formula & space group & method & result \\
\hline
MnSeO4 & Pnma & r²SCAN+U & manganese phonon band centre 173 cm^-1; selenium phonon band centre 338 cm^-1; oxygen phonon band centre 441 cm^-1 \\
Bi$_{4}$SeS$_{2}$ & #166 & r²SCAN+rVV10 & V/N 29.1 A^3/atom \\